Computed values

HSE06-D3(BJ)//r2SCAN+rVV10 gives the etch reaction NiCl2(s) + 2 CF3COOH(g) → Ni(CF3COO)2(g) + 2 HCl(g) of NiCl2 (bulk) [R-3m] (remark: only r2SCAN+rVV10 has a lab check's verdict; another spin state is close in energy) an overall reaction energy per atom removed of 3.01 eV.

rev-vdW-DF2//r2SCAN+rVV10 gives the reaction Zn* + 2 F* + HCOOH(g) → Zn vacancy + ZnF(HCOO)(g) + HF(g) at a top Zn atom (originally bonded to 4 F and 1 O) on fluorinated (10-10)-oriented wurtzite ZnO, fluorine areal density 11.9×10¹⁴ cm⁻² (1.34 nm² cell) (remark: r2SCAN+rVV10 missed its lab check on which materials etch; the surface is metastable, as it has a lower form) an overall reaction energy per atom removed of 2.12 eV.

RPBE//r2SCAN+rVV10 predicts that the reaction Al* + 3 F* + PMe3(g) → Al vacancy + AlF3(PMe3)(g) at a top Al atom (originally bonded to 5 F) on α-phase AlF3(11-20) (1.39 nm² cell) (remark: not checked against measurements) has an overall reaction energy per atom removed of 0.92 eV.

rev-vdW-DF2//r2SCAN+rVV10 predicts that the reaction Hf* + 4 Cl* + HCOOH(g) → Hf vacancy + HfCl3(HCOO)(g) + HCl(g) at a top Hf atom (originally bonded to 4 O and 3 Cl) on chlorinated (-111)-oriented slab of monoclinic HfO2 with 9.2 × 10¹⁴ chlorine atoms per cm² (1.31 nm² cell) (remark: r2SCAN+rVV10 missed its lab check on which materials etch; includes the strain of a crowded layer; may include a rearrangement of the surface) has an overall reaction energy per atom removed of 0.93 eV.